Calculated properties

HfSSe<sub>7</sub>Sn<sub>3</sub> (#8) by HSE -> calculated smallest valence-to-conduction band gap at the same k-point 1.000 eV
paramontroseite VO2 (Pnma), -0.8% biaxial strain in the (010) plane by HSE -> maximum spin magnetic moment on a single atom 0.812 μB
Pb<sub>5</sub>S<sub>2</sub>SeTe<sub>2</sub> (#107), pressure: 0.5 GPa by HSE -> calculated smallest valence-to-conduction band gap at the same k-point 0.896 eV
Hg<sub>3</sub>PbSSe<sub>3</sub> (#156) by HSE -> calculated smallest valence-to-conduction band gap at the same k-point 0.762 eV